{"formula": "Hf3Zr4VN8", "sg": "R-3m", "xc": "r²SCAN", "lattice constant a [Å]": 6.392, "lattice constant c [Å]": 15.75}
{"formula": "CsKPdH2", "sg": "I4mm", "case": "(110) surface plane, 12.0 Å slab", "xc": "DFT-LDA", "electron affinity [eV]": 2.1}
{"formula": "In3Ga3Se8", "sg": "R-3m", "case": "neutral Ga vacancy (6-fold site), 28-atom cell", "xc": "HSE", "density of states within about 0.4 eV of the Fermi level [states/eV per atom]": 0.095}
{"formula": "K2TlPO4", "sg": "Imm2", "case": "(100) surface plane, 14.2 Å slab", "xc": "HISS", "ionization energy [eV]": 6.6}
{"formula": "TlAt", "sg": "Fm-3m", "case": "(001) surface plane, 3.5 Å slab", "xc": "HISS", "calculated band gap [eV]": 3.0}
{"formula": "Ga3B15P16O2", "sg": "P3", "case": "dopants on mutually distant sites", "xc": "DFT-LDA", "remark": "doubtful: it includes the strain energy of another functional's geometry", "interaction energy of the pair (negative for attraction) [eV]": -0.850}
{"formula": "YAlN2", "sg": "Pna21", "case": "gallium at the yttrium position (GaY), 1/8 substitution", "xc": "HSE", "substitution energy [eV]": 2.4}
{"formula": "VO2", "sg": "Cmcm", "case": "(100) surface plane, 8.4 Å slab", "xc": "r²SCAN", "density of states within about 0.2 eV of the Fermi level [states/eV per atom]": 0.165, "spin polarisation near the Fermi level [%]": 100, "largest spin moment on one atom [μB]": 1.491}
{"formula": "LiTiNO", "sg": "Pmmn", "case": "neutral titanium-on-lithium antisite defect (TiLi), pure-element reservoirs, 32-atom supercell", "xc": "GGA-PBEsol", "formation energy [eV]": -1.6}
{"formula": "Ba2Pt6GaAs", "sg": "R-3m", "case": "(11-20) surface plane, 6.7 Å slab", "xc": "BEEF-vdW", "work function [eV]": 4.5}
{"formula": "cubic antiperovskite Sr3SnO", "case": "tellurium at the tin position (TeSn), 1/8 substitution", "xc": "r²SCAN", "remark": "doubtful", "substitution energy [eV]": -0.4}
{"formula": "Mg4La5Al", "sg": "P4/mmm", "case": "(110) surface plane, 8.2 Å slab", "xc": "BEEF-vdW", "calculated band gap [eV]": 0.0}
{"formula": "Ti2RhPtCu2Al2", "sg": "P-4m2", "case": "gallium at the platinum position (GaPt), 1/4 substitution", "xc": "r²SCAN", "substitution energy [eV]": 1.8}
{"formula": "YScSe2", "sg": "P-3m1", "case": "(10-10) surface, 9.9 Å film", "xc": "r²SCAN", "surface energy [J/m²]": 0.8}
{"formula": "Cs2PdH2", "sg": "Pnnm", "case": "(001) surface plane, 16.3 Å slab", "xc": "DFT-LDA", "ionization energy [eV]": 3.3}
{"formula": "Cs2Zn2STe2", "sg": "C2/m", "case": "(110) surface plane, 8.2 Å slab", "xc": "HSEsol", "ionization energy [eV]": 4.4}
{"formula": "ZrIn6", "sg": "Fm-3m", "case": "neutral indium vacancy (VIn), 28-atom cell, In-rich growth conditions", "xc": "r²SCAN", "formation energy [eV]": 0.0}
{"formula": "NbS2", "sg": "P-6m2", "case": "P substituting for S (site 3 of 4), 1 in 24", "xc": "r²SCAN", "remark": "doubtful: it includes the strain energy of another functional's geometry", "substitution energy [eV]": 2.0}
{"formula": "Cs7KCd4Pb4", "sg": "P1", "case": "dopants on mutually distant sites", "xc": "r2SCAN+rVV10", "calculated widest gap near the Fermi level [eV]": 0.311, "calculated gap between filled and empty levels [eV]": 0.311}
{"formula": "Ti3MnRh2", "sg": "P4/mmm", "case": "neutral titanium vacancy (VTi) (8-fold site), periodic cell with 24 atoms", "xc": "MVS", "density of states within about 0.4 eV of the Fermi level [states/eV per atom]": 0.513}
{"formula": "WPd2", "sg": "I4/mmm", "case": "neutral palladium vacancy (VPd), periodic cell with 27 atoms", "xc": "r²SCAN", "mean outward shift of the defect site's first shell of neighbours [Å]": -0.024, "largest shift of a host atom [Å]": 0.076}
{"formula": "K2MnCl6", "sg": "Fm-3m", "xc": "PBEsol+DMFT", "largest lasting moment of a d shell in the paramagnet [μB]": 3.239, "largest instantaneous moment of a d shell [μB]": 3.451}
{"formula": "BaZnGa", "sg": "P63/mmc", "case": "strontium at the barium position (SrBa), 1/8 substitution", "xc": "r2SCAN+D4", "substitution energy [eV]": 0.0}
{"formula": "Ca4GeTe5", "sg": "I4", "xc": "revTPSS", "calculated band gap [eV]": 1.8}